Calculated properties

Formula  Case  Theory  Remark  Minimum segregation energy over all sites, relative to a substitutional site in bulk Cu (negative if bound) [eV]
silver impurity at the CSL Σ5 (210)[001] symmetric tilt boundary in fcc copper  solute coverage of one atom per 0.86 nm²  RPBE  the same calculation in r2SCAN missed its lab check  -0.49